crystal, system, theory, remark, shortest distance from the molecule's Hf to the surface's N [Å], net Bader charge of the adsorbed molecule [e]
"SiO2(101) (α-cristobalite, NH2 coverage 4.9 nm⁻²)", "tetrakis(ethylmethylamido)hafnium adsorbed, 1.63 nm² supercell", r2SCAN+rVV10, "the slab has a lower form; the surface is metastable, as it has a lower form", 2.61, -0.02